Simulation summary

Task: estimate the r²SCAN result for a neutral Tl vacancy (site 2 of 3) in Tl2CN2 in P-1 (30-atom cell, from the pure elements).
Answer: formation energy 1.66 eV

Q: What does LDA give for the (11-20) surface of Rb2YScS4 in P-3m1 (3.9 Å film)?
A: The conduction band minimum below the vacuum level is 2.66 eV.

Q: What does r²SCAN give for AgAl5 in P4/mmm?
A: The unit-cell parameter a is 2.871 Å and the lattice parameter c is 11.78 Å.

Q: What does BEEF-vdW give for a (100)-oriented surface of Nb2RhCo2 in P4/mbm (10.1 Å film) (remark: doubtful: it includes the strain energy of another functional's geometry)?
A: The surface energy is 2.67 J/m2.

Task: estimate the r²SCAN result for neutral Sb on the Zr site (Sb_Zr) (8-fold site) in Zr5Sb3 in P63/mcm (48-atom cell, Sb-rich).
Answer: formation energy 1.43 eV

Q: What does LDA give for a neutral missing S atom (v_S) (site 8 of 8) in MgHg2Zn5S8 in P3m1 (48-atom cell, from the pure elements) (remark: doubtful: it includes the strain energy of another functional's geometry)?
A: The formation energy is 4.23 eV.

Task: estimate the r²SCAN result for a (10-10)-oriented surface of Sc2Au4ZnGa in R-3m (4.0 Å film).
Answer: surface energy 1.16 J/m2

Q: What does HSE06 give for a (110)-oriented surface of Zr3AlN in Cmcm (9.6 Å film)?
A: The calculated Eg is 0.00 eV.